Simulation summary

With r²SCAN+rVV10, we obtain for a Cl atom (in Cl4W; bonded to W, and to Ni of the surface; one of 2 alike) of reacted WCl6 (split into Cl4W (on Ni and Si) and 2 × Cl (on Si)) on bare (010) surface of NiSi (space group Pnma, b < a and b < c) (coverage 0.89 per nm²) (remark: the thin slab distorts; the surface is metastable, as it has a lower form; other products may be lower) a bond length Cl-W of 2.41 Å, a bond length Cl-Ni (to the surface) of 2.30 Å and a height above the adsorbate-free surface's top heavy atom of 2.3 Å.

Calculations on a Cl atom (in Cl4W; bonded to W; one of 2 alike) of reacted WCl6 (split into Cl4W (on Al and Ru) and 2 × Cl (on Al and Ru)) on bare RuAl(110) (coverage 1.00 per nm²) with r²SCAN+rVV10 (remark: other products may be lower) yield a bond length Cl-W of 2.27 Å and a height above the adsorbate-free surface's top heavy atom of 3.3 Å.